{"formula": "InGaZnO₄ in a low-density amorphous state at 4.75 g/cm³", "case": "O atom (bonded to 3 In and 1 Ga; 3.16 Å from the defect) at interstitial H (charge -1; as a hydroxyl; nearest metals In at 2.5 Å, Zn at 2.6 Å, In at 2.8 Å, Zn at 2.8 Å and Zn at 2.8 Å)", "xc": "LAK on r2SCAN geometries", "remark": "such values missed their lab check; a learned potential made the glass; metals trap two of the electrons, and in HSE06 such forms are almost never as stable as charge +1; includes a lasting rearrangement of the glass", "¹⁷O C_Q [MHz]": 3.22}